Computed values

1. Mn6GaSn (space group P-6m2): DFT-r2SCAN magnetic moment 1.56 μB per atom